Simulation summary

compound & symmetry & observed & theory & D$_{calc}$ [g cm⁻³] & E$_{compound}$ − E$_{competing}$ phases [meV/atom] & cohesive energy of the solid [eV/atom] & total density of states (TDOS) at E$_{F}$ [per eV per atom] \\
\hline
orthorhombic CePdSn & No. 62 & - & r²SCAN & 8.51 & -97 & 4.71 & 0.84 \\
L12 NbIr$_{3}$ & - & density = 18.8 g/cm³ (L12) & PBE & 18.44 & 10 & 7.87 & 0.36 \\